Calculated properties

[r2SCAN meta-GGA] Nb5Se8Sr (space group No. 12): log moment slope with log volume = 3.25, hydrostatic bulk modulus = 83.7 GPa
[r2SCAN meta-GGA] Fe6GaGe (space group P-6m2): log moment slope with log volume = 0.84, hydrostatic bulk modulus = 140 GPa
[r2SCAN meta-GGA] Ru4Ta3V (space group No. 47): log moment slope with log volume = 1.59, hydrostatic bulk modulus = 249 GPa
[r2SCAN+U] FeTaO4 (iron(III) tantalate) (space group No. 13): log moment slope with log volume = 0.05, hydrostatic bulk modulus = 209 GPa
[r2SCAN+rVV10] AlCr4Te8 (space group No. 216): log moment slope with log volume = 0.59, hydrostatic bulk modulus = 43.8 GPa
[r2SCAN meta-GGA] MnRuV4 (space group No. 65): log moment slope with log volume = 7.75, hydrostatic bulk modulus = 155 GPa
[r2SCAN meta-GGA] Nb2MnSi3 (space group P63/mmc): log moment slope with log volume = 4.59, hydrostatic bulk modulus = 210 GPa
[r2SCAN meta-GGA] ScY4 (space group No. 139): log moment slope with log volume = 0.44, hydrostatic bulk modulus = 41.3 GPa
[r2SCAN meta-GGA] FeNi2 (space group No. 139): log moment slope with log volume = 0.48, hydrostatic bulk modulus = 205 GPa
[r2SCAN meta-GGA] ErFe4Ge2 (space group No. 136) (remark: 4f moments left out): log moment slope with log volume = 0.71, hydrostatic bulk modulus = 124 GPa
[r2SCAN+rVV10] La8IrAs3Te4 (space group R-3m): log moment slope with log volume = 2.89, hydrostatic bulk modulus = 61.9 GPa
[r2SCAN meta-GGA] Cr4V5W (space group No. 123): log moment slope with log volume = 4.65, hydrostatic bulk modulus = 148 GPa